First-principles data

At the r²SCAN+rVV10 shifted to the HSE06 gap level, C12H6N4 (P-1, No. 2) shows a refractive index at long wavelengths of 1.95, an electronic permittivity of 3.82, a refractive index at 589 nm of 2.07, a birefringence at long wavelengths of 0.894, a birefringence at 589 nm of 1.108 and an onset of direct absorption at 1 per μm of 3.54 eV.

According to r²SCAN+rVV10 shifted to the HSE06 gap, K3Ag3P2 (R-3m, No. 166) has a refractive index at long wavelengths of 2.73, an electronic permittivity of 7.44, a refractive index at 589 nm of 3.41, a birefringence at long wavelengths of 0.191, a birefringence at 589 nm of 0.666 and an onset of direct absorption at 1 per μm of 1.74 eV.

At the r²SCAN+rVV10 shifted to the HSE06 gap level, Cs2ThBr4Cl2 (C2/m, No. 12) shows a refractive index at long wavelengths of 1.78, an electronic permittivity of 3.18, a refractive index at 589 nm of 1.82, a birefringence at long wavelengths of 0.027, a birefringence at 589 nm of 0.032 and a Abbe number of 33.

According to r²SCAN shifted to the HSE06 gap, Lu3AlO6 (R-3, No. 148) has a refractive index at long wavelengths of 1.90, an electronic permittivity of 3.61, a refractive index at 589 nm of 1.92, a birefringence at long wavelengths of 0.006, a birefringence at 589 nm of 0.006 and a Abbe number of 55.